DFT results

Within transition-state theory on HSE06-D3(BJ)//r²SCAN+rVV10, the reaction Mo(CO)6 → Mo(CO)5* + CO on Cl-terminated α-cristobalite SiO2(101) (4.9 Cl/nm²) (lateral cell area 1.63 nm², under 10 Pa of gas) (remark: r2SCAN+rVV10 missed its lab check on sticking probabilities) is found to have an Arrhenius activation energy for reaction from the adsorbed state (250 °C) of 1.47 eV, a log10(k/s⁻¹) from the adsorbed state at 250 °C of -0.2, a log10 of the back-reaction rate constant in s⁻¹ at 250 °C of 10.2 and a decadic logarithm of the reaction probability per incident molecule at 250 °C of -12.9.

The reaction Ru(dmbd)(CO)3 → Ru(dmbd)(CO)2* + CO (Ru(dmbd)(CO)3 = tricarbonyl(2,3-dimethylbutadiene)ruthenium) on amorphous Si3N4 with 4.3 NH2 and 4.3 NH per nm² (1.16 nm² cell, gas at 10 Pa) was studied in transition-state theory on rev-vdW-DF2//r²SCAN+rVV10 (remark: this method missed its lab check on sticking probabilities; its edge-sharing tetrahedra may be unusually reactive; one patch of a glass that a learned potential made; the slab has a lower form), where its Arrhenius activation energy for reaction from the adsorbed state (250 °C) equals 1.68 eV, its log10(k/s⁻¹) from the adsorbed state at 250 °C equals -2.5, its log10 of the back-reaction rate constant in s⁻¹ at 250 °C equals 4.6 and its decadic logarithm of the reaction probability per incident molecule at 250 °C equals -15.0.